Simulation summary

When the dissociation of adsorbed (CH3)2NNH2 into adsorbed N(CH3)2 and adsorbed NH2 on Ru(0001) bearing 2.5 acetylacetonate ligands per nm² (1.59 nm² cell, acac: acetylacetonate) is calculated with rev-vdW-DF2 (remark: this method missed its lab check on clean surfaces' barriers; the clean surface's cell may differ in width), the coverage-induced shift of the transition-state energy from its clean-surface value, both relative to the gas phase is 0.86 eV.
When the surface step HCOOH* → HCO* + OH* on Rh (211) precovered by 1.7 (Cp) per nm² (1.78 nm² cell) is calculated with RPBE//rev-vdW-DF2 (remark: the search may have missed a lower arrangement of the layer; the clean surface's cell may differ in width), the coverage-induced shift of the transition-state energy from its clean-surface value, both relative to the gas phase is 0.04 eV.
When decomposition of adsorbed Mo(CO)6 to adsorbed Mo(CO)5 and adsorbed CO on Mo(321) with 10.8 preadsorbed H atoms per nm² (1.67 nm² cell) is calculated with r²SCAN+rVV10//rev-vdW-DF2 (remark: the same calculation in rev-vdW-DF2 missed its lab check on clean surfaces' barriers; the saddle has no imaginary mode on a rigid slab; the clean surface was searched harder than the layer), the coverage-induced shift of the transition-state energy from its clean-surface value, both relative to the gas phase is 1.86 eV.
When the elementary step Ir(CH2CHCH2)(CO)3* + O* ⟶ Ir(CH2CHCH2)(CO)2* + CO2* on O-precovered Ir(211) at 7.7 O per nm² (1.82 nm² cell) is calculated with r²SCAN+rVV10//rev-vdW-DF2 (remark: the same calculation in rev-vdW-DF2 missed its lab check on clean surfaces' barriers; the barrier may be too high, as the path starts above the reactants' lowest state; a lower path, on which other bonds change too, may exist; the clean surface's cell may differ in width), the coverage-induced shift of the transition-state energy from its clean-surface value, both relative to the gas phase is 3.26 eV.